Calculated properties

Compound	System	Functional	Remark	Result
2×1-reconstructed Si(001) surface with its top layer of Ge, otherwise clean	reaction BCl* → B* + Cl* (decomposition of an adsorbed fragment; the group's Cl moves to a surface Ge atom that is two bonds from its site) bridging the two atoms of one dimer (Ge and Ge), 2.36 nm² surface cell	r²SCAN+rVV10	the reference surface isn't in its lowest form	saddle-point distance R(Cl···Ge) of the bond formed in the reaction 2.33 Å; saddle-point distance R(B···Cl) of the bond broken in the reaction 2.64 Å
Ge(001)-(2×1) with no spectator adsorbates around the reaction site	reaction BCl* → B* + Cl* (decomposition of an adsorbed fragment; the group's Cl moves to a surface Ge atom that is two bonds from its site) bridging the two atoms of one dimer (Ge and Ge), surface cell area 2.56 nm²	r²SCAN+rVV10	-	TS distance between the Cl and Ge atoms that become bonded 2.40 Å; R(B-Cl) in the transition-state geometry, bond broken 2.48 Å; lower-bound estimate of the transition structure's imaginary frequency 226 1/cm